Computed values

- Au2I4BrCl (Pm): BEEF-vdW ΔHf -0.24 eV atom⁻¹